First-principles data

According to DFT-PBEsol, InAlS3 (Pm-3m) has an enthalpy of formation of -0.25 eV/atom.
At the mBEEF level, VSnO2 (R-3m) (remark: doubtful: it includes the strain energy of another functional's geometry) shows an enthalpy of formation of -1.90 eV/atom.
At the DFT (LDA) level, orthorhombic Ga₃Al₃N₅Sb (Pmm2, #25) (remark: doubtful: it includes the strain energy of another functional's geometry) shows an enthalpy of formation of -1.04 eV/atom.
According to DFT-HSE06, monoclinic TlCuSnTe₃ (P2₁/m, #11) (remark: doubtful: it includes the strain energy of another functional's geometry) has an enthalpy of formation of -0.19 eV/atom.
According to DFT-PBEsol, tetragonal ZnPb₄Se₄Te (I4mm, #107) has an enthalpy of formation of -0.41 eV/atom.
According to DFT-r2SCAN, DyIrInGa4 (P4/mmm) (remark: doubtful: it includes the strain energy of another functional's geometry) has an enthalpy of formation of -0.58 eV/atom.
According to MS2, cubic cesium hexafluoroscandate (Cs₃ScF₆) (Fm3̄m, #225) (remark: doubtful: it includes the strain energy of another functional's geometry) has an enthalpy of formation of -3.30 eV/atom.
At the DFT-r2SCAN level, RbNaMnF5 (Pmmm) shows an enthalpy of formation of -2.92 eV/atom.
At the DFT-r2SCAN level, orthorhombic Pb₂ZnSnS₄ (Pmm2, #25) shows an enthalpy of formation of -0.54 eV/atom.
According to DFT (LDA), tetragonal KNa₂VSe₄ (I4̄2m, #121) (remark: doubtful: it includes the strain energy of another functional's geometry) has an enthalpy of formation of -0.87 eV/atom.
According to SOGGA, monoclinic BaCaIr₂O₈ (C2, #5) (remark: doubtful: it includes the strain energy of another functional's geometry) has an enthalpy of formation of -1.43 eV/atom.
At the vdW-DF3-opt2 level, trigonal Nb₂CSe₂ (P3̄m1, #164) shows an enthalpy of formation of -0.86 eV/atom.
According to DFT-r2SCAN, MgTi2C (R-3m) has an enthalpy of formation of -0.58 eV/atom.
According to DFT-PBEsol, monoclinic SnV₂Te₄ (C2/m, #12) has an enthalpy of formation of -0.30 eV/atom.
According to DFT-r2SCAN, monoclinic Ca₂Sc₃S₆ (C2/m, #12) has an enthalpy of formation of -2.33 eV/atom.
At the DFT-PBEsol level, Y3CuS6 (P-1) shows an enthalpy of formation of -1.57 eV/atom.
According to DFT-HSE06, orthorhombic BaAg₂SiS₃Se (Cmm2, #35) has an enthalpy of formation of -1.01 eV/atom.
According to PET-MAD-S 1.6 (machine-learned potential), PbAu2SiS4 (I222) has an enthalpy of formation of -0.47 eV/atom.
At the PET-OMat-S (machine-learned potential) level, hexagonal Fe₆ZnSi (P6̄m2, #187) shows an enthalpy of formation of -0.12 eV/atom.
According to DFT-PBEsol, orthorhombic Ta₃Nb₃W₄Mo₄ (Amm2, #38) (Amm2 order with 33% unlike pairs) has an enthalpy of formation of -0.07 eV/atom.
At the PET-OMat-S (machine-learned potential) level, cubic GaFe (Pm3̄m, #221) shows an enthalpy of formation of -0.04 eV/atom.
At the PET-OMat-S+D3(BJ) (machine-learned potential) level, Cu3VSSe3 (R3m) shows an enthalpy of formation of -0.44 eV/atom.
At the SevenNet-l3i5+D3(BJ) (machine-learned potential) level, H5NCl2 (Imm2) shows an enthalpy of formation of -0.65 eV/atom.
According to SevenNet-l3i5 (machine-learned potential), tetragonal HfZn (P4/nmm, #129) (remark: doubtful: it relaxed to a cell whose proportions differ from the given one's by over 8%) has an enthalpy of formation of -0.13 eV/atom.